Simulation summary

## CdHgS2 in Pna21, sulfur-on-cadmium antisite
r²SCAN+rVV10 with HSE06 band edges results
remark: further charges may be stable
trap level E_t − E_v (2+/+): 0.36 eV
trap depth E_c − E_t (2+/+): 0.97 eV
trap level E_t − E_v (+/0): 0.67 eV
donor ionization energy (+/0): 0.66 eV

## Al4BaS7 in Pmn21, sulfur-site chlorine, 2a (0, 0.86, 0.52)
HSE06 hybrid DFT results
trap level E_t − E_v (+/−): 3.51 eV
trap depth E_c − E_t (+/−): 0.64 eV

## AsNa3 in P63/mmc, sodium interstitial
DD-RSH-CAM results
trap level E_t − E_v (+/0): 1.07 eV
donor ionization energy (+/0): 0.00 eV

## I6Li2O18Pt in P3, oxygen-site carbon, 3d site at (0.53, 0.39, 0.32)
HSE06 hybrid DFT results
trap level E_t − E_v (2+/0): 1.60 eV
trap depth E_c − E_t (2+/0): 1.93 eV
acceptor ionization energy (0/−): 2.92 eV
trap depth E_c − E_t (0/−): 0.61 eV
trap level E_t − E_v (−/2−): 3.16 eV
trap depth E_c − E_t (−/2−): 0.38 eV

## NaPrTe2 in Fd-3m, tellurium-site fluorine
r²SCAN+rVV10 with HSE06 band edges results
remark: 4f levels left out
trap level E_t − E_v (+/0): 1.60 eV
donor ionization energy (+/0): 0.02 eV

## Zn2SnSiN4 in Pmn21, Al on Zn's site
r²SCAN with HSE06 band edges results
trap level E_t − E_v (+/0): 2.52 eV
donor ionization energy (+/0): 0.03 eV

## O6RhSr2Ta in I4/m, tantalum-on-rhodium antisite
r²SCAN with HSE06 band edges results
remark: further charges may be stable
trap level E_t − E_v (2+/+): 2.65 eV
trap depth E_c − E_t (2+/+): 0.37 eV

## Ge3Si13 in P1, germanium-site boron, 1a (0, 0, 0)
r²SCAN with HSE06 band edges results
acceptor ionization energy (0/−): 0.03 eV
trap depth E_c − E_t (0/−): 1.07 eV

## diamond cubic Si, selenium–fluorine defect pair (Se_Si–F_i)
r2SCAN meta-GGA results
trap level E_t − E_v (+/0): 0.73 eV

## Zn3In2Se6 in R3, In vacancy, site 3a at 0 0 0.5
HSE06 hybrid DFT results
remark: further charges may be stable
trap level E_t − E_v (2−/3−): 1.61 eV
trap depth E_c − E_t (2−/3−): 0.27 eV

## BeO in P42/mnm, Co on Be's site
r²SCAN with HSE06 band edges results
trap level E_t − E_v (−/2−): 8.07 eV
trap depth E_c − E_t (−/2−): 1.06 eV
trap level E_t − E_v (2−/3−): 8.70 eV
trap depth E_c − E_t (2−/3−): 0.44 eV

## InS3Sc in Cmc21, scandium-site zirconium
HSE06 hybrid DFT results
trap level E_t − E_v (+/0): 2.00 eV
donor ionization energy (+/0): 0.67 eV
acceptor ionization energy (0/−): 2.14 eV
trap depth E_c − E_t (0/−): 0.54 eV